We ran MS0 on the (010) surface of CsMgInAs2 in C2/m (4.4 Å film) (remark: doubtful: it includes the strain energy of another functional's geometry) and found that its surface energy γ is 0.41 J/m².

When tetragonal MnAl in P4/mmm is calculated with SOGGA, the D(E) averaged from about 0.4 eV below to about 0.4 eV above E$_{F}$ is 0.593 states/eV per atom, the spin polarization around the Fermi energy is -40.94 % and the largest local magnetic moment (spin contribution) is 2.266 μ_B. In the lab, MnAl (τ, P4/mmm) shows an ordered moment of 1.94 μB (for Mn).

When the (010) surface of CaTi2WO8 in C2/m (9.6 Å film) is calculated with PBEsol+DMFT, the computed E$_{gap}$ is 2.53 eV.

We ran HSE06 hybrid DFT on the point defect Ni$_{Fe}$ in cubic SrFeO$_{3}$ (1-in-8 replacement) and found that its D(E) averaged from about 0.4 eV below to about 0.4 eV above E$_{F}$ is 0.068 states/eV per atom, its spin polarization around the Fermi energy is 95.01 %, its total magnetic moment per cell is 28 μ_B and its largest local magnetic moment (spin contribution) is 3.555 μ_B.